rev-vdW-DF2 run on N/Ti-terminated TiN(100) with adsorbed Ti(NH2)Br2 finished: d_min(Ti–N), adsorbate Ti to surface N = 1.95 Å, shortest Ti-Ti bond length at the adsorbate/surface interface = 2.86 Å, d_min(Br–Ti), adsorbate Br to surface Ti = 2.85 Å, d_min(N–Ti), adsorbate N to surface Ti = 2.17 Å, Ti–Br bond length in the adsorbate = 2.46 Å, Ti–N bond length in the adsorbate = 2.01 Å